DFT results

[transition-state theory on r²SCAN+rVV10] clean W(110) surface, reaction Mo(CO)6 → Mo(CO)5* + CO* at a full inhibitor layer of 2,2,6,6-tetramethyl-3,5-heptanedione (enol) (bound by Hthd → C11H19O2* + ½ H2; 1.3 per nm²), 1.48 nm² periodic slab, gas held at 10 Pa (remark: not checked against measurements; from a constrained structure, not a true saddle; its electronic state is in doubt; the rate leaves out the wait in a deeper state, so may be far too fast; the top may be a constrained point on the way into the layer; with estimated vibrations): log10 of the site-normalised net rate (s⁻¹) at 150 °C, parallel reactions not considered = -8.6, log10 of the site-normalised net rate (s⁻¹) at 250 °C, parallel reactions not considered = -7.4, log10 of the site-normalised net rate (s⁻¹) at 350 °C, parallel reactions not considered = -6.5
[transition-state theory on ωB97M-V//r²SCAN+rVV10] methylated amorphous SiO2 (a model of SiOCH), with 2.8 Si-CH3 and 1.4 OH per nm², reaction O-[C3H9Si]* + Hf(NMe2)4 → O-Hf(NMe2)3* + [C3H9Si]NMe2 (Hf(NMe2)4 = tetrakis(dimethylamido)hafnium) at a full inhibitor layer of (dimethylamino)trimethylsilane (bound by SiMe3(NMe2) + H* → SiC3H9* + C2H7N; 0.7 per nm²), 1.45 nm² cell, gas at 10 Pa (remark: not checked against measurements; an unconfirmed saddle; one patch of a glass that a learned potential made; the slab may have a lower form; with estimated vibrations): log10 of the site-normalised net rate (s⁻¹) at 150 °C, parallel reactions not considered = -10.9, log10 of the site-normalised net rate (s⁻¹) at 250 °C, parallel reactions not considered = -9.9, log10 of the site-normalised net rate (s⁻¹) at 350 °C, parallel reactions not considered = -9.1
[transition-state theory on HSE06-D3(BJ)//r²SCAN+rVV10] amorphous Al2O3 with 7.2 F per nm², reaction MoO2Cl2 → MoO2Cl* + Cl* at a full inhibitor layer of aniline (bound by aniline → aniline*; 0.9 per nm²), 1.11 nm² cell, gas at 10 Pa (remark: not checked against measurements; from a constrained structure, not a true saddle; in the adsorbed product the ligand only bridges to the surface; one patch of a glass that a learned potential made; the constraint may raise the top; the product can fall back, so it assumes a further step that takes 1 s; the slab has a lower form; with estimated vibrations): log10 of the site-normalised net rate (s⁻¹) at 250 °C, parallel reactions not considered = -7.0, log10 of the site-normalised net rate (s⁻¹) at 400 °C, parallel reactions not considered = -8.4, log10 of the site-normalised net rate (s⁻¹) at 550 °C, parallel reactions not considered = -9.3
[transition-state theory on rev-vdW-DF2//r²SCAN+rVV10] clean Ru(0001) surface, reaction HfCp(NMe2)3 → C11H22HfN3* + H* (by C-H scission; HfCp(NMe2)3 = (cyclopentadienyl)tris(dimethylamido)hafnium) at a full inhibitor layer of trimethoxy(propyl)silane (bound by Si(nPr)(OMe)3 → SiC6H15O3* + ½ H2; 1.9 per nm²), 1.57 nm² periodic slab, gas held at 10 Pa (remark: not checked against measurements; an unconfirmed saddle; assumes that the H is carried off; the inhibitors move aside, over an unknown barrier; with estimated vibrations): log10 of the site-normalised net rate (s⁻¹) at 150 °C, parallel reactions not considered = -19.9, log10 of the site-normalised net rate (s⁻¹) at 250 °C, parallel reactions not considered = -17.5, log10 of the site-normalised net rate (s⁻¹) at 350 °C, parallel reactions not considered = -15.7
[transition-state theory on r²SCAN+rVV10] clean (100)-oriented TiN surface, reaction Ru(C6H6)(chd) → Ru(chd)* + C6H6* (and then C6H6 leaves to the gas; Ru(C6H6)(chd) = (benzene)(1,3-cyclohexadiene)ruthenium), 1.16 nm² periodic slab, gas held at 10 Pa (remark: this method missed its lab check on sticking probabilities; a higher saddle may lie on the way; an upper limit; the adsorbed molecule has a nearly broken bond): log10 of the site-normalised net rate (s⁻¹) at 150 °C, parallel reactions not considered = 4.2, log10 of the site-normalised net rate (s⁻¹) at 250 °C, parallel reactions not considered = 4.2, log10 of the site-normalised net rate (s⁻¹) at 350 °C, parallel reactions not considered = 4.1, log10 of the site-normalised net rate (s⁻¹) at 450 °C, parallel reactions not considered = 4.1
[transition-state theory on rev-vdW-DF2//r²SCAN+rVV10] native cobalt oxide, modelled as wurtzite CoO(0001) with 5.7 bridging OH/nm², reaction C5H7O2* + H2O → Hacac + OH* at a full inhibitor layer of acetylacetone (enol) (bound by Hacac + OH* → C5H7O2* + H2O; 2.8 per nm²), 1.40 nm² periodic slab, gas held at 10 Pa (remark: r2SCAN+rVV10 missed its lab check on layers' densities and losses; a higher saddle may lie on the way; a lower path may exist; includes a rearrangement of the surface; the saddle may be that of another motion; this method nearly closes the oxide's gap): log10 of the site-normalised net rate (s⁻¹) at 150 °C, parallel reactions not considered = -5.9, log10 of the site-normalised net rate (s⁻¹) at 250 °C, parallel reactions not considered = -4.5, log10 of the site-normalised net rate (s⁻¹) at 350 °C, parallel reactions not considered = -3.6, log10 of the site-normalised net rate (s⁻¹) at 450 °C, parallel reactions not considered = -2.9
[transition-state theory on rev-vdW-DF2//r²SCAN+rVV10] amorphous Si₃N₄ with 4.3 NH₂ and 4.3 NH per 100 Å² of surface, reaction Mo(PhEt)2 → Mo(PhEt)* + PhEt (Mo(PhEt)2 = bis(ethylbenzene)molybdenum) at a full inhibitor layer of butanal (bound by butanal → C4H8O*; 0.9 per nm²), 1.16 nm² periodic slab, gas held at 10 Pa (remark: not checked against measurements; crowded by its periodic images; from a constrained structure, not a true saddle; its edge-sharing tetrahedra may be unusually reactive; one patch of a glass that a learned potential made; the separated products may be too high; the slab has a lower form; with estimated vibrations): log10 of the site-normalised net rate (s⁻¹) at 150 °C, parallel reactions not considered = -13.8, log10 of the site-normalised net rate (s⁻¹) at 250 °C, parallel reactions not considered = -10.6, log10 of the site-normalised net rate (s⁻¹) at 350 °C, parallel reactions not considered = -8.9
[transition-state theory on r²SCAN+rVV10] amorphous WO₃ with 4.1 OH/nm² (model of the native oxide on W), reaction O-H* + MoCl5 → O-MoCl4* + HCl, 1.46 nm² periodic slab, gas held at 10 Pa (remark: this method missed its lab check on sticking probabilities; a lower path may exist; one patch of a glass that a learned potential made): log10 of the site-normalised net rate (s⁻¹) at 150 °C, parallel reactions not considered = -1.4, log10 of the site-normalised net rate (s⁻¹) at 250 °C, parallel reactions not considered = 0.6, log10 of the site-normalised net rate (s⁻¹) at 350 °C, parallel reactions not considered = 0.6, log10 of the site-normalised net rate (s⁻¹) at 450 °C, parallel reactions not considered = 0.6
[transition-state theory on r²SCAN+rVV10] clean Cu(111) surface, reaction HfCp(NMe2)3 → Hf(C5H5)(NMe2)2* + NMe2* (HfCp(NMe2)3 = (cyclopentadienyl)tris(dimethylamido)hafnium) at a full inhibitor layer of ethanol (bound by EtOH → C2H5O* + ½ H2; 4.7 per nm²), less one molecule per cell,, 1.48 nm² periodic slab, gas held at 10 Pa (remark: not checked against measurements; a product has no bond to the surface, and might desorb; an unconfirmed saddle; includes a rearrangement of the surface; the inhibitors move aside, over an unknown barrier; the product can fall back, so it assumes a further step that takes 1 s; with estimated vibrations): log10 of the site-normalised net rate (s⁻¹) at 150 °C, parallel reactions not considered = -6.4, log10 of the site-normalised net rate (s⁻¹) at 250 °C, parallel reactions not considered = -8.5, log10 of the site-normalised net rate (s⁻¹) at 350 °C, parallel reactions not considered = -9.9
[transition-state theory on rev-vdW-DF2//r²SCAN+rVV10] disordered RuO₂ adlayer on Ru(0001) with surface OH coverage of 3.8 per nm² (model of native RuOx on Ru), reaction [C6H6N]* + Ru(tmm)(CO)3 → [C6H6N]Ru(tmm)(CO)2* + CO (Ru(tmm)(CO)3 = tricarbonyl(trimethylenemethane)ruthenium) at a full inhibitor layer of aniline (bound by aniline + OH* → C6H6N* + H2O; 3.8 per nm²), less one molecule per cell,, 1.57 nm² periodic slab, gas held at 10 Pa (remark: not checked against measurements; a spectator ligand has slipped on or left its metal; from a constrained structure, not a true saddle; its electronic state is in doubt; one patch of a glass that a learned potential made; the true top may be higher; with estimated vibrations): log10 of the site-normalised net rate (s⁻¹) at 150 °C, parallel reactions not considered = -26.1, log10 of the site-normalised net rate (s⁻¹) at 250 °C, parallel reactions not considered = -21.4, log10 of the site-normalised net rate (s⁻¹) at 350 °C, parallel reactions not considered = -18.1
[transition-state theory on optB88-vdW//r²SCAN+rVV10] Si(100)-(2×1) with two H per dimer, one on each dimer atom, reaction Si-H* + Ge2H6 → Si-GeH2(GeH3)* + H2, 1.18 nm² periodic slab, gas held at 10 Pa (remark: r2SCAN+rVV10 missed its lab check on sticking probabilities; an upper limit; with estimated vibrations): log10 of the site-normalised net rate (s⁻¹) at 150 °C, parallel reactions not considered = -19.0, log10 of the site-normalised net rate (s⁻¹) at 250 °C, parallel reactions not considered = -15.1, log10 of the site-normalised net rate (s⁻¹) at 350 °C, parallel reactions not considered = -12.5, log10 of the site-normalised net rate (s⁻¹) at 450 °C, parallel reactions not considered = -10.6
[transition-state theory on r²SCAN+rVV10] bare Mo(110), reaction Mo(CO)6 → Mo(CO)5* + CO* at a full inhibitor layer of 2,2,6,6-tetramethyl-3,5-heptanedione (enol) (bound by Hthd → C11H19O2* + ½ H2; 1.3 per nm²), less one molecule per cell,, 1.54 nm² cell, gas at 10 Pa (remark: not checked against measurements; from a constrained structure, not a true saddle; with estimated vibrations): log10 of the site-normalised net rate (s⁻¹) at 150 °C, parallel reactions not considered = 4.2, log10 of the site-normalised net rate (s⁻¹) at 250 °C, parallel reactions not considered = 4.1, log10 of the site-normalised net rate (s⁻¹) at 350 °C, parallel reactions not considered = 4.0